First-principles data

- Sc8In23MoS47Cl (space group P1): r2SCAN (remark: the magnetic order is undecided) magnetization M 0.03 Bohr magnetons per atom
- MgFeGe2O6 (space group C2/c): r²SCAN+U largest local moment 3.46 μB, volume magnetization μ0M 0.00 T, ferromagnetic stabilization energy relative to the lowest competing magnetic order -2 meV per magnetic atom
- Cs2GaTaSe4S (space group C2): r²SCAN+rVV10 density ρ 5.10 g/cm^3, energy above the lowest-energy combination of other phases 22 meV atom⁻¹, cohesive energy (E_coh) 4.17 eV atom⁻¹
- Bi6ThTcO8(NO3)8 (space group Cm): r²SCAN+rVV10 average volume per atom 12.8 A^3/atom
- Li2BiTaO6 (space group P2/c): r²SCAN+rVV10 heat of formation -2.16 eV atom⁻¹
- Cs2HfSe3 (space group C2/m): r²SCAN+rVV10 average volume per atom 40.1 A^3/atom
- Nb3CN4 (space group P42/n), (310) surface: r2SCAN surface energy 0.05 J/m2
- Co3Ni2Pt (space group C2/m): r2SCAN heat of formation -0.04 eV atom⁻¹